Crystal  System  Functional  Remark  Parent bulk phase energy with the monoclinic (P21/c) bulk set to zero [meV per cation]
substrate-free Hf0.5Zr0.5O2 film with a thickness of 8 cation layers, cut parallel to the (011) plane of the polar Pca21 crystal  2 H2O adsorbed for every 37 Å² of each face, alternately stacked Hf and Zr planes, polar direction parallel to c  r2SCAN on r2SCAN+rVV10 geometries  not checked against measurements  54.6
a free-standing (110) film of 8 cation layers cut from cubic (Fm-3m) ZrO2  with 2 H2O taken up on each face per 36 Å² cell  one-shot HSE06 on r2SCAN+rVV10 orbitals and geometries  not checked against measurements  174.4
a free-standing (001) film of 4 cation layers cut from tetragonal (P42/nmc) HfO2  indexed on a 3.6 × 3.6 × 5.2 Å cell, with 2 × (O replaced by 2 F) on each face per 25 Å² cell  r2SCAN on r2SCAN+rVV10 geometries  not checked against measurements  147.5